Simulation summary

crystal; symmetry; system; theory; remark; result
V,N-codoped polar orthorhombic ZrO2 (Pca2₁) with V on 6.25% of cation sites and N on 3.12% of anion sites; -; cell relaxed to zero stress, single Zr30V2O62N2 SQS, all units switched together via the tetragonal structure; r²SCAN+rVV10; not checked against measurements; "ferroelectric switching barrier 48.3 meV per formula unit; ΔE(reversed − initial), same dopant site occupancy 12.4 meV per formula unit; c-axis spontaneous polarization, half the polarization change on switching 48.7 μC/cm2"
a free-standing (0001) film of 6 cation layers cut from hexagonal (P-3m1) La2O3; -; indexed on a 3.9 × 3.9 × 6.1 Å cell, 2×2 cell, bare, doped with 1 Hf for La and 1 N for O per 53 Å² cell, dopants in the second cation layer; r²SCAN+rVV10; not checked against measurements; "avg. effective CN of Hf 5.0; mean Hf bond distance 2.082 angstrom; mean net atomic charge of Hf from Bader analysis 2.45 e; average cation coordination of N 5; mean N bond distance 2.550 angstrom; mean net atomic charge of N from Bader analysis -1.75 e"
the reaction MoCl4* + SiI3* → MoCl3* + SiClI3* on Si-terminated Mo5Si3(110); -; -; optB88-vdW//rev-vdW-DF2; "the same calculation in rev-vdW-DF2 missed its lab check; a bond is so stretched that an adsorbate may be little more than its pieces; close to its periodic image, so may depend on the cell's size; the barrier may be far too high, as the path may not begin at the reactant's lowest pose; the path may not begin at the reactant's pose; only an estimate, as no saddle converged; further bonds break past the saddle"; energy barrier measured from the isolated adsorbed reactants 2.10 eV
α-aluminum(III) oxide; R-3c, rhombohedral; germanium–germanium defect pair (Ge_Al–Ge_Al), charge -1, spin 1/2, about C1 symmetry, nucleus: Al with 6 O at 1.82 to 1.99 Å, 2.85 Å from the atom with the most spin; PBEsol on HSE06 geometries; this charge is never the stable one; "²⁷Al CQ 3.12 MHz; Voronoi atomic spin population ρ -0.001 electrons"
polar Pca2₁ orthorhombic ZrO2; -; film constrained in plane to the (101) net of the polar phase, biaxially strained by -1%, in its own energetically favored orientation; r²SCAN+rVV10; not checked against measurements; energy relative to the polar orthorhombic Pca2_1 film 0.0 meV per formula unit
Al2Te3 (monolayer, structure type α-In2Se3); -; single-domain polarization reversal in a frozen cell, starting from fourfold metal below, sixfold above, reaction coordinate s = path length in all-atom coordinates; r²SCAN+rVV10; not checked against measurements; "ΔV at s = 2.07 Å (vacuum above minus vacuum below) -0.64 V; ΔV at s = 2.32 Å (vacuum above minus vacuum below) -0.40 V; ΔV at s = 2.61 Å (vacuum above minus vacuum below) 0.00 V"
parallel bilayer of H-WTe2 on GaS sliding from AbbA BcB to AbbA CaC stacking; -; stacking written from the bottom layer up, anion sites capitalized, lattice mismatch fully accommodated by strain; rev-vdW-DF2; not checked against measurements; "a 3.565 angstrom; shift in the vacuum electrostatic potential step, Δ(V_above − V_below) 67.1 mV; switchable 2D polarisation (half the magnitude of the change in vertical dipole per unit area) 0.297 pC/m"
gas-phase ligand exchange MoHCp(CO)3 + SiH3N(CH3)2 → Mo(N(CH3)2)Cp(CO)3 + SiH4; -; -; ωB97X-D3(BJ); -; "entropy change of the reaction at 298 K and 1 bar -35.8 J/(mol K); vibrational zero-point term in ΔrH -4.3 kJ mol⁻¹"
reaction H2* → 2 H* on Al-terminated Al3Ta(110) precovered with 8.6 Cl per nm²; -; 1.4 nm² of surface per periodic cell; rev-vdW-DF2; "this method missed its lab check on clean surfaces' barriers; the layer has a lower arrangement that the search missed; the surface itself rearranges; may include a further rebuilding of the surface; the saddle is mainly another motion than the bond's breaking; it binds differently on the clean surface"; transition-state energy relative to that on the clean surface, both referenced to the gas phase -0.22 eV
intermediate in the aqueous oxidation of the Si-H bond of SiH(GeH3)2-H (a cluster model of SiGe) by H2O2 with HF; -; "3 further explicit waters, etchant at 1 mol/L, its parts already together, multistep oxidation; at this point: adduct"; ωB97M-V/SMD//B3LYP-D4; -; "Wiberg bond index of the Si–H bond to the leaving group 0.89; q_IAO(central Si) 0.52 e; IAO-derived partial atomic charge on the H being displaced -0.16 e; WBI(Si–O, new bond) 0.31"
6-atom Mn cluster on CH3-terminated Si(111), with one CH3 per top-layer Si atom; -; lowest-energy 3D or upright configuration; r²SCAN+rVV10; "may include a change of the surface itself; its magnetic state differs between methods"; "minimum Mn–Mn distance within the cluster 2.55 angstrom; minimum distance to surface H atoms 2.30 angstrom; sum of the Bader charges of the cluster atoms 0.11 e; ms of the cluster (Hirshfeld, net) 12.0 Bohr magnetons; adhesion energy relative to the free cluster frozen in its supported geometry (positive = bound) 0.77 eV"
titanium trialuminide; I4/mmm, tetragonal; V_Al–S complex, most favorable of the nonequivalent Al sites, S surrounded by 4 Ti and 8 Al, counting the cost of creating the vacancy, S supplied by H2S with H2 evolution, Al chemical potential from its elemental phase; r²SCAN+rVV10 on rescaled r²SCAN geometries; not checked against measurements; "energy of solution ΔE_sol (ZPE not included) -0.05 eV; heat of solution with the ZPE correction calculated in r2SCAN -0.14 eV"
a free-standing (101) film of 6 cation layers cut from anatase (I41/amd) TiO2; -; 2×1 cell, bare, doped with 2 In for Ti and 1 O vacancy per 39 Å² cell, dopants in the second cation layer; r²SCAN+rVV10; not checked against measurements; "average bond-vector distortion on doping, cation layer 1 counted from the dopant side 0.35 angstrom; average bond-vector distortion on doping, cation layer 2 counted from the dopant side 0.47 angstrom; average bond-vector distortion on doping, cation layer 3 counted from the dopant side 0.11 angstrom; average bond-vector distortion on doping, cation layer 4 counted from the dopant side 0.05 angstrom; average bond-vector distortion on doping, cation layer 5 counted from the dopant side 0.02 angstrom; average bond-vector distortion on doping, cation layer 6 counted from the dopant side 0.01 angstrom"
N2H4(ads) → NH2NH(ads) + H(ads) on Ru(0001) at a CH2CHCH2 precoverage of 2.9 nm⁻²; -; 1.02 nm² of surface per periodic cell; harmonic transition-state theory on rev-vdW-DF2; "this method missed its lab check on clean surfaces' barriers; any barrier to entering the layer is left out"; log10(reaction probability per collision from the gas) at 300 °C, site blocking by the layer ignored 0.0
aluminium nitride; F-43m, cubic; stretched along [111], otherwise unconstrained; DFT (r2SCAN); -; initial modulus of elasticity 454 GPa
cubic Y2O3; Ia-3; Bi on Y's site, on the Y site with 6 O neighbours at a mean 2.28 Å, net spin 1 μB at charge -3 and 0 μB at charge -4; DD-r²SCAN; "one charge is never the lowest (negative U); it has rearranged away from the named sites; the same atoms are lower as another defect"; "(3−/4−) charge transition level above the VBM 5.94 eV; (3−/4−) charge transition level below the CBM 0.87 eV"